Simulation summary

Within LAK on r²SCAN geometries, an O atom (bonded to 3 Ga; 2.90 Å from the defect) at interstitial H (charge -1; as H on metal; nearest metals Ga at 1.6 Å, Ga at 2.0 Å, Ga at 3.1 Å, Ga at 3.6 Å and Ga at 3.6 Å) in Ga2O3 in the amorphous state (remark: such values missed their lab check; a learned potential made the glass; usually not the lowest form at this charge) is found to have a quadrupole coupling C_Q of ¹⁷O of 5.54 MHz.

An O atom (bonded to 2 Ga and 1 Zn; 2.82 Å from the defect) at an O vacancy holding two H (charge +2; as one H on metal and a hydroxyl; the missing O was bonded to 2 Ga and 1 Zn; nearest metals Ga at 1.6 Å, Zn at 2.7 Å, Ga at 2.8 Å, Ga at 2.8 Å and Ga at 3.1 Å) in amorphous indium gallium zinc oxide with an atomic ratio of In:Ga:Zn = 1:2:1 was studied in HSE06 on r²SCAN geometries (remark: such values missed their lab check; a learned potential made the glass), where its quadrupole coupling C_Q of ¹⁷O equals 6.09 MHz.

Within LAK on r²SCAN geometries, an O atom (bonded to 2 In and 2 Ga; to 1 In and 2 Ga without the defect; 2.63 Å from the defect) at interstitial H (charge -1; as H on metal; nearest metals Ga at 1.6 Å, In at 2.3 Å, Zn at 2.7 Å, In at 2.8 Å and In at 3.3 Å) in amorphous In-Ga-Zn oxide (In:Ga:Zn = 3:2:1) (remark: such values missed their lab check; a learned potential made the glass; usually not the lowest form at this charge) is found to have a quadrupole coupling C_Q of ¹⁷O of -3.39 MHz.

An O atom (bonded to 1 In, 1 Ga and 2 Zn; 3.06 Å from the defect) at interstitial H (charge -1; as a hydroxyl; nearest metals Ga at 2.3 Å, Zn at 2.4 Å, In at 3.0 Å, Ga at 3.1 Å and In at 3.1 Å) in amorphous indium gallium zinc oxide with an atomic ratio of In:Ga:Zn = 1:1:2 was studied in LAK on r²SCAN geometries (remark: such values missed their lab check; a learned potential made the glass; it may ionize in a larger cell; metals trap two of the electrons, and in HSE06 such forms are almost never as stable as charge +1), where its quadrupole coupling C_Q of ¹⁷O equals -2.83 MHz.

Within r2SCAN, an O atom (bonded to 1 In and 2 Ga; 3.99 Å from the defect) at an O vacancy holding two H (charge +2; as one H on metal and a hydroxyl; the missing O was bonded to 1 In and 2 Ga; nearest metals Ga at 1.9 Å, In at 1.9 Å, Ga at 3.1 Å, Ga at 3.2 Å and Ga at 3.6 Å) in amorphous In-Ga-Zn oxide (In:Ga:Zn = 2:3:1) (remark: such values missed their lab check; a learned potential made the glass; includes a lasting rearrangement of the glass) is found to have a quadrupole coupling C_Q of ¹⁷O of 5.01 MHz and a field-gradient asymmetry η of 0.48.

An O atom (bonded to 4 Zn; 3.29 Å from the defect) at an O vacancy (charge +2; the missing O was bonded to 2 In and 2 Zn; nearest metals Zn at 1.8 Å, In at 2.6 Å, Zn at 2.6 Å, In at 2.7 Å and In at 3.4 Å) in amorphous indium gallium zinc oxide with an atomic ratio of In:Ga:Zn = 2:1:3 was studied in HSE06 on r²SCAN geometries (remark: such values missed their lab check; a learned potential made the glass; includes a lasting rearrangement of the glass), where its quadrupole coupling C_Q of ¹⁷O equals 2.96 MHz.

An O atom (bonded to 3 In and 1 Ga; 3.46 Å from the defect) at an O vacancy (charge 0; the missing O was bonded to 2 Ga and 1 Zn; nearest metals Ga at 1.5 Å, Ga at 1.7 Å, Zn at 2.1 Å, Ga at 3.2 Å and In at 3.5 Å) in amorphous indium gallium zinc oxide with an atomic ratio of In:Ga:Zn = 10:1:1 was studied in r2SCAN (remark: such values missed their lab check; a learned potential made the glass; it may ionize in a larger cell), where its quadrupole coupling C_Q of ¹⁷O equals 3.56 MHz and its field-gradient asymmetry η equals 0.46.

An O atom (neighbours Zn at 1.95 Å (which has 4 O), Ga at 2.02 Å (4 O), In at 2.18 Å (5 O), Zn at 2.23 Å (4 O); 2.81 Å from the defect) at an O vacancy holding one H (charge +1; as H on metal; the missing O was bonded to 1 Ga and 3 Zn; nearest metals Zn at 2.0 Å, Zn at 2.2 Å, Ga at 2.3 Å, Zn at 2.7 Å and Zn at 3.3 Å) in amorphous indium gallium zinc oxide with an atomic ratio of In:Ga:Zn = 2:1:2 was studied in HSE06 on r²SCAN geometries (remark: such values missed their lab check; a learned potential made the glass), where its quadrupole coupling C_Q of ¹⁷O equals 3.97 MHz and its field-gradient asymmetry η equals 0.66.

Within LAK on r²SCAN geometries, an O atom (bonded to 4 In; 3.43 Å from the defect) at interstitial H (charge +1; as a hydroxyl; nearest metals In at 2.7 Å, In at 2.7 Å, In at 2.7 Å, In at 3.2 Å and In at 3.8 Å) in In2O3 in the amorphous state (remark: such values missed their lab check; a learned potential made the glass; the structure isn't a minimum in HSE06) is found to have a quadrupole coupling C_Q of ¹⁷O of 2.45 MHz.

Within LAK on r²SCAN geometries, an O atom (bonded to 4 In; 2.67 Å from the defect) (the lower in coupling of 2 such) at an O vacancy holding two H (charge 0; as two H on metals; the missing O was bonded to 3 In and 1 Ga; nearest metals In at 2.1 Å, Ga at 2.2 Å, In at 2.3 Å, In at 2.4 Å and In at 3.3 Å) in amorphous indium gallium oxide with an atomic In:Ga ratio of 3:1 (remark: such values missed their lab check; a learned potential made the glass) is found to have a quadrupole coupling C_Q of ¹⁷O of 2.00 MHz.

An O atom (bonded to 1 In and 2 Ga at 1.86 to 2.20 Å) in amorphous indium gallium oxide with an atomic In:Ga ratio of 1:2 (sample 5, generated by quenching, no defect introduced) was studied in HSE06 on r²SCAN geometries (remark: such values missed their lab check; a learned potential made the glass), where its quadrupole coupling C_Q of ¹⁷O equals 4.27 MHz.

An O atom (bonded to 2 Ga and 2 Zn; 2.67 Å from the defect) at interstitial H (charge -1; as H on metal; nearest metals Zn at 1.6 Å, Zn at 1.8 Å, Ga at 2.8 Å, Zn at 2.9 Å and Zn at 2.9 Å) in amorphous gallium zinc oxide with an atomic Ga:Zn ratio of 1:1 was studied in LAK on r²SCAN geometries (remark: such values missed their lab check; a learned potential made the glass; usually not the lowest form at this charge), where its quadrupole coupling C_Q of ¹⁷O equals 3.08 MHz.